Computed values

| Crystal | Case | Method | Remark | Result |
|---|---|---|---|---|
| O3* dissociation to O2* and O* on Rh(211) with 1.7 preadsorbed methylcyclopentadienyl groups per nm² | cell cross-section 1.78 nm^2 | optB88-vdW//rev-vdW-DF2 | the same calculation in rev-vdW-DF2 missed its lab check on clean surfaces' barriers; the layer rearranges into a lower form than its reference; it may split as it lands; the layer has a lower arrangement that the search missed; no saddle was found on the path | E_max(proposed path) − E(separately adsorbed products) 2.80 eV |
| formation of SiH3SiH2* and H* from Si2H6* on the Co/Si-terminated CoSi(100) slab with CO preadsorbed at a surface density of 3.4 nm⁻² | cell cross-section 1.17 nm^2 | rev-vdW-DF2 | this method missed its lab check on clean surfaces' barriers; no saddle was found on the path; the top lies below the separated reactants or products | E_max(proposed path) − E(separately adsorbed products) 0.53 eV; highest energy on the proposed pathway, relative to the vapor-phase reactant -2.34 eV |
| MoCl5* dissociation to MoCl4* + Cl* on Cl/Mo(321) with an initial coverage of 7.2 Cl atoms/nm² | cell cross-section 1.11 nm^2 | rev-vdW-DF2 | this method missed its lab check on clean surfaces' barriers; the layer rearranges into a higher form than its reference, and a lower one may exist; an adsorbed state may be short-lived; it may split as it lands; the barrier may be too high, as the path starts above the reactants' lowest state; no saddle was found on the path | E_max(proposed path) − E(separately adsorbed products) 2.12 eV |
| elementary step SiCl4* → SiCl3* + Cl* on the Si termination of Mo3Si(110) at 14.8 nm⁻² F precoverage | cell cross-section 1.35 nm^2 | optB88-vdW//rev-vdW-DF2 | the same calculation in rev-vdW-DF2 missed its lab check on clean surfaces' barriers; the surface itself rearranges; the layer rearranges into a higher form than its reference, and a lower one may exist; the layer has a lower arrangement that the search missed; the barrier may be too high, as the path starts above the reactants' lowest state; may include a further rebuilding of the surface; no saddle was found on the path | E_max(proposed path) − E(separately adsorbed products) 2.17 eV |
| the reaction RuCl4* → RuCl3* + Cl* on Ru/Si-terminated CsCl-type RuSi(110) precovered with 14.4 Si per nm² | 0.97 nm² cell | RPBE//rev-vdW-DF2 | the surface itself rearranges; the layer rearranges into a higher form than its reference, and a lower one may exist; an adsorbed state may be short-lived; no saddle was found on the path; further bonds break past the saddle | E_max(proposed path) − E(separately adsorbed products) 4.58 eV |
| O2* dissociation to 2 O* on CO/Ru(0001) at a coverage of 5.9 CO/nm² | cell cross-section 1.02 nm^2 | rev-vdW-DF2 | this method missed its lab check on clean surfaces' barriers; no saddle, as the path falls straight to the products | E_max(proposed path) − E(separately adsorbed products) 3.64 eV |
| O2(ads) → 2 O(ads) on acac-covered Ir(211) (1.6 ligands nm⁻²) | 1.82 nm² cell, acac: acetylacetonate | r2SCAN+rVV10//rev-vdW-DF2 | the same calculation in rev-vdW-DF2 missed its lab check on clean surfaces' barriers; the layer has a lower arrangement that the search missed; the search may have missed a lower arrangement of the layer; no saddle was found on the path | E_max(proposed path) − E(separately adsorbed products) 2.84 eV; highest energy on the proposed pathway, relative to the vapor-phase reactant -2.42 eV |